Calculated properties

Compound  Space group  Method  Correction by diffusion Monte Carlo to the cohesive energy [eV per atom]
Ruddlesden-Popper Ba2ZrO4  I4/mmm  diffusion Monte Carlo on cohesion (with LDA's fixed nodes, against r2SCAN)  -0.01
wurtzite AlN  P63mc  diffusion Monte Carlo on cohesion (with LDA's fixed nodes, against r2SCAN)  0.01
alpha-hexacelsian (barium aluminosilicate)  -  diffusion Monte Carlo on cohesion (with LDA's fixed nodes, against r2SCAN+rVV10)  -0.02
cubic dicalcium silicide  -  diffusion Monte Carlo on cohesion (with LDA's fixed nodes, against r2SCAN+rVV10)  -0.38
Cs4(CN)Br3  R3m  diffusion Monte Carlo on cohesion (with LDA's fixed nodes, against r2SCAN)  0.10
3C-silicon carbide  F-43m  diffusion Monte Carlo on cohesion (with LDA's fixed nodes, against r2SCAN)  0.05
triclinic F2 H1 O4 P1 Zr1  P-1  diffusion Monte Carlo on cohesion (with LDA's fixed nodes, against r2SCAN+rVV10)  -0.12
Ba2Mg(NH2)6  R-3  diffusion Monte Carlo on cohesion (with LDA's fixed nodes, against r2SCAN)  -0.01
orthorhombic B1 Be3 Li1 O5  Pmn21  diffusion Monte Carlo on cohesion (with LDA's fixed nodes, against r2SCAN)  -0.11
cubic SrF2  Fm-3m  diffusion Monte Carlo on cohesion (with LDA's fixed nodes, against r2SCAN+rVV10)  -0.14
trigonal Al1 C3 N1 Si3  P3m1  diffusion Monte Carlo on cohesion (with LDA's fixed nodes, against r2SCAN)  0.07
AlAsO4  I-4  diffusion Monte Carlo on cohesion (with LDA's fixed nodes, against r2SCAN+rVV10)  -0.02
fluorite-type strontium chloride  Fm-3m  diffusion Monte Carlo on cohesion (with LDA's fixed nodes, against r2SCAN)  0.06
beta-silicon nitride  P63/m  diffusion Monte Carlo on cohesion (with LDA's fixed nodes, against r2SCAN)  0.08
tetragonal As1 Cd4 I2 P1  I-42m  diffusion Monte Carlo on cohesion (with LDA's fixed nodes, against r2SCAN+rVV10)  -0.15
β-beryllia  -  diffusion Monte Carlo on cohesion (with LDA's fixed nodes, against r2SCAN)  -0.22
LiI  Fm-3m  diffusion Monte Carlo on cohesion (with LDA's fixed nodes, against r2SCAN)  0.11
suolunite (Ca2Si2O5(OH)2·H2O)  Fdd2  diffusion Monte Carlo on cohesion (with LDA's fixed nodes, against r2SCAN)  -0.03
o-B6S  -  diffusion Monte Carlo on cohesion (with LDA's fixed nodes, against r2SCAN+rVV10)  -0.24
trigonal As2 Mg1 O6  P-31m  diffusion Monte Carlo on cohesion (with LDA's fixed nodes, against r2SCAN+rVV10)  -0.10
rhombohedral Ca2 I1 N1  R-3m  diffusion Monte Carlo on cohesion (with LDA's fixed nodes, against r2SCAN+rVV10)  -0.25
byströmite (magnesium antimonate)  -  diffusion Monte Carlo on cohesion (with LDA's fixed nodes, against r2SCAN)  0.11
cubic caesium selenide (Cs2Se)  Fm-3m  diffusion Monte Carlo on cohesion (with LDA's fixed nodes, against r2SCAN)  0.15
cubic Ca1 O4 Y2  Fd-3m  diffusion Monte Carlo on cohesion (with LDA's fixed nodes, against r2SCAN)  0.01
r-boron monosulfide  -  diffusion Monte Carlo on cohesion (with LDA's fixed nodes, against r2SCAN+rVV10)  -0.18
orthorhombic magnesium heptaboride (MgB7)  Imma  diffusion Monte Carlo on cohesion (with LDA's fixed nodes, against r2SCAN)  -0.19
Y2Zr5O10N2  P-1  diffusion Monte Carlo on cohesion (with LDA's fixed nodes, against r2SCAN)  0.16
monoclinic sodium cyanamide (Na2CN2)  C2/m  diffusion Monte Carlo on cohesion (with LDA's fixed nodes, against r2SCAN)  -0.01
β-boric oxide  -  diffusion Monte Carlo on cohesion (with LDA's fixed nodes, against r2SCAN)  -0.02
monoclinic aluminum orthophosphate (AlPO4)  P21  diffusion Monte Carlo on cohesion (with LDA's fixed nodes, against r2SCAN)  -0.01
β-calcium nitride  -  diffusion Monte Carlo on cohesion (with LDA's fixed nodes, against r2SCAN)  -0.21
tetragonal Ba1 Be2 N2  I4/mcm  diffusion Monte Carlo on cohesion (with LDA's fixed nodes, against r2SCAN)  -0.18